Simulation summary

formula & space group & system & theory & remark & result \\
\hline
Ru$_4$Ge$_3$ (321) & I-43d & - & r2SCAN & perhaps lowered by a distortion & specific surface energy 1.08 J/m² \\
KTi5O4Te2 & P4/mmm & - & PBEsol & - & rigidity modulus 32 GPa; Young's modulus E 84 GPa \\
HfHgCuNaO$_4$ & P2/m & Ni atom occupying a Cu lattice site & r²SCAN, against HSE06's band edges & - & donor transition level below the conduction band minimum 2.22 eV; acceptor ionization energy 2.31 eV; ionization energy of the deepest defect level, measured from the nearer band edge 0.95 eV; acceptor PL peak energy 1.63 eV; defect capture barrier E$_b$ (classical) 1.12 eV \\
ZnGa2Cl4 & P21/c & - & r²SCAN+rVV10 & - & volumetric mass density 3.06 g/cc; energy of cohesion 2.89 eV per atom \\
ordered Ge$_{0.375}$Si$_{0.625}$ (10-10) & P-3m1 & - & r²SCAN+rVV10 & - & specific surface energy 1.29 J/m² \\
TaPaBaO$_6$ & Pna2$_1$ & - & r2SCAN & - & calculated E$_g$ 3.69 eV \\
Nb$_2$Cd$_4$O$_9$ (0001) & P-3c1 & - & r2SCAN & - & ionization potential (IP) 5.72 eV \\
CuTiS2 & R3m & - & r2SCAN & - & enthalpy of formation -1.11 eV per atom \\
Ca3Ga3Ge2SbO14 & P321 & - & PBEsol & - & volumetric mass density 4.69 g/cc; decomposition energy ΔE$_d$ (compound minus competing phases) 13 meV/atom \\
beryllium silicon nitride (110) & Pca2$_1$ & - & r2SCAN & - & ionization potential (IP) 5.89 eV \\
orthorhombic NaBaSr$_4$GeSe$_5$ & Amm2 & - & r2SCAN & - & enthalpy of formation -1.97 eV per atom \\
Al2VTe4 & R-3m & - & r²SCAN+rVV10 & - & magnetic moment per atom 0.00 μ_B/atom \\